Task: estimate the HSE06 ΔSCF on r2SCAN+rVV10 geometries result for a surface In atom (bonded to 4 O, and to F of the adsorbate; 1.2 Å below the adsorbate-free surface's top heavy atom) beside intact adsorbed SiF4 on pristine am-InGaZnO4 surface (surface concentration Γ = 0.86 nm⁻²) (remark: its lab check passed, but had no case like this; one small patch, and a learned potential made the glass).
Answer: core-level In 3d5/2 binding-energy shift (relative to the substrate's own line) 0.50 eV